Calculated properties

At the DFT-PBEsol level, a (11-20)-oriented NiGeO₃ surface [R-3] (4.9 Å film) shows a surface energy of 1.45 J/m².
According to DFT-PBEsol, CaIn2Ga2 [I4/mmm] has a volume of 23.3 Å³ per atom.
According to r2SCAN+rVV10, the (0001) surface of Ni3Fe [P63/mmc] (4.0 Å film) has a surface energy of 2.49 J/m².
At the DFT-HSE06 level, substitutional gallium on the aluminum site (GaAl) (9-fold site) in PdAl₅ [I4/mcm] (1 in 40) shows a substitution energy of 0.04 eV.
According to DFT-HSE06, a neutral Sn vacancy (4-fold site) in Sr2Pd4Sn3As [P-4m2] (30-atom cell, from the pure elements) (remark: doubtful: it includes the strain energy of another functional's geometry) has a defect formation energy of 0.58 eV.
According to DFT (LDA), a two-dimensional crystal of SbVS₄ [P2/m] (2 layers) has a work function of 5.93 eV.
At the DFT-PBEsol level, substitutional cerium on the barium site (CeBa) in Ba₂LaTaO₆ [R-3] (12.5% Ce) (remark: doubtful: the moment doesn't fit the electron count, so bands are partly filled on this k-mesh) shows a computed widest gap near the Fermi level of 3.402 eV and a computed gap between filled and empty levels of 0.000 eV.
At the DFT-PBEsol level, substitutional selenium on the sulfur site (SeS) (site 2 of 3) in enargite-type Cu₃SbS₄ (1 in 16) shows a density of states within about 0.4 eV of the Fermi level of 0.352 states/eV per atom.
According to AM05, substitutional arsenic on the germanium site (AsGe) (site 1 of 2) in Si₄CGe₃ [P-4m2] (1 in 12) (remark: doubtful: it includes the strain energy of another functional's geometry) has a substitution energy of -0.08 eV.
At the PET-OMat-S (machine-learned potential) level, Ru₂PtNiAl₄ [R-3m] (remark: without LO-TO splitting) shows a top optical phonon of 341 cm⁻¹.
According to DFT-r2SCAN, a (110)-oriented VRuRhZn surface [F-43m] (4.2 Å film) has a work function of 4.85 eV.
According to DFT-HSE06, a neutral sulfur vacancy (VS) (next to 3 Cd and 1 Zn) in Cd₃Zn₂S₂Te₃ [Cm] (30-atom cell) has a computed widest gap near the Fermi level of 1.156 eV and a computed gap between filled and empty levels of 1.156 eV.
At the DFT-HSE06 level, a (11-20)-oriented SrPdNiZn surface [R3m] (8.5 Å film) shows a work function of 3.30 eV.
According to r2SCAN+SOC, a (010)-oriented Ca₃Pt₄Si₂ surface [C2/m] (6.4 Å film) has a density of states within about 0.2 eV of the Fermi level of 0.464 states/eV per atom.
According to DFT-r2SCAN, a neutral Cu interstitial in In2Ga3N5 [I-4m2] (50-atom cell) has a largest shift of a host atom of 0.132 Å.
At the MACE-MPA-0 (machine-learned potential) level, a neutral lanthanum vacancy (VLa) in LaSc₂Zn [P4/mmm] (32-atom cell, from the pure elements) shows a defect formation energy of 1.69 eV.
At the optB88-vdW level, K₂LiGaAs₂ [Cmce] shows a computed smallest direct gap of 0.783 eV.
According to HSE12s, La₃Pt₈Zn [Cm] has a density of states within about 0.4 eV of the Fermi level of 0.380 states/eV per atom.
At the EAM (force field) level, CoNiCu₆Al₄ [C2/m] shows a transverse speed of sound in a polycrystal of 2.012 km/s and an elastic Debye temperature of 284.2 K.
According to DFT-r2SCAN, a neutral germanium vacancy (VGe) (10-fold site) in ordered Ta₅Ge₂.₅Si₀.₅ [F222] (32-atom cell, from the pure elements) has a defect formation energy of 3.80 eV.
At the DFT-r2SCAN level, a neutral palladium vacancy (VPd) (site 4 of 5) in Sc₃ZrPd₁₂ [P4/mmm] (32-atom cell, from the pure elements) shows a defect formation energy of 1.73 eV.
At the DFT-r2SCAN level, MnMo₅Ru₂C₄N₄ [P3m1] (close pair) shows a density of states within about 0.4 eV of the Fermi level of 0.530 states/eV per atom.
According to SevenNet-0 (machine-learned potential), a (10-10)-oriented Mg₂Ir₃Sb surface [P-3m1] (11.5 Å film) has a surface energy of 1.60 J/m².
According to TM, substitutional nickel on the rhodium site (NiRh) in MoIr₂Rh [Cmcm] (1 in 8) (remark: doubtful: it includes the strain energy of another functional's geometry) has a substitution energy of 0.52 eV.